First-principles data

formula & space group & system & functional & remark & result \\
\hline
full-Heusler NbFe$_2$Al & Fm$\bar{3}$m, #225 & neutral antisite Nb on the Al sublattice, 32 atoms/cell & optB86b-vdW & doubtful & net spin moment of the cell 0.089 μB \\
Ag$_2$LiCl$_2$Br & P3m1, #156 & neutral vacant Li site, 24 atoms/cell & PBE+D3(BJ) & doubtful & net spin moment of the cell 0.359 μB; largest spin moment on one atom 0.068 μB \\
In$_3$AlGa$_2$P$_3$As$_3$ & P31m, #157 & neutral antisite In on the P sublattice, 36 atoms/cell & PBE0 & doubtful & net spin moment of the cell 2 μB \\
Mg$_3$Zn$_3$Se$_5$O & R3, #146 & neutral vacant Zn site (site 2 of 3), 24 atoms/cell & DFT-PBEsol & doubtful: the moment doesn't fit the electron count, so bands are partly filled on this k-mesh & net spin moment of the cell 0.893 μB; largest spin moment on one atom 0.102 μB \\
tetragonal H4K4NiPt & P4/mmm & neutral point defect V_K (5-fold site), cell size N_atoms = 30 & DFT-PBEsol & - & net spin moment of the cell 0.997 μB; largest spin moment on one atom 0.407 μB \\
HfZrS$_2$Se$_2$ & P3m1, #156 & As substitutional on S (next to 3 Hf), +2.4% biaxial strain in the (0001) plane, 1/8 doping & DFT (LDA) & doubtful & net spin moment of the cell 0.001 μB; largest spin moment on one atom 0.000 μB \\
LiHS (lithium hydrosulfide) & Pmc2$_1$, #26 & Br substitutional on S (site 1 of 2), 1-in-8 replacement & r2SCAN+D4 & - & net spin moment of the cell 1 μB; largest spin moment on one atom 0.345 μB \\
BaSrZr$_2$O$_6$ & I$\bar{4}$2m, #121 & N substitutional on O (site 1 of 2), N doping level: 16.7% & AM05 & - & net spin moment of the cell 1 μB; largest spin moment on one atom 0.667 μB \\